Calculations on the Li_Pb defect in PbZrO3 (PZO) in Pbam, orthorhombic (site 4g, CN = 4 (O), d_avg = 2.50 Å, Δμi = 0 vs. the pure elements) with r²SCAN with HSE06 band edges (remark: not checked against measurements) yield a ΔHf (EF = E_VBM + Eg/2) of -1.20 eV and a defect charge state q (EF at midgap) of -1 e. Calculations on the reaction SiH4* → SiH3* + H* on Si-terminated tetragonal WSi2(112) precovered with 14.5 Si per nm² (1.24 nm² cell) with rev-vdW-DF2 (remark: the surface itself rearranges; the layer rearranges into a lower form than its reference; the search may have missed a lower arrangement of the layer) yield a length of the breaking Si-H bond in the transition state of 1.70 angstrom, a modulus of the imaginary harmonic frequency of the transition structure on a rigid slab of 189 cm-1, a Q_ads^TS (Bader, net) of -0.24 e and a zero-point energy correction to the forward activation energy of -0.05 eV.